| crystal | case | method | remark | C 1s BE (vs. E$_{vac}$ of the adsorbate-free surface, one-point calibration to experiment) [eV] |
|---|---|---|---|---|
| bare monoclinic ZrO2(-111) | C atom (bonded to O and Mo; one of 5 alike) of intact adsorbed Mo(CO)6, coverage 0.75 per nm² | r2SCAN ΔSCF on r2SCAN+rVV10 geometries | its lab check passed, but had no case like this | 291.97 |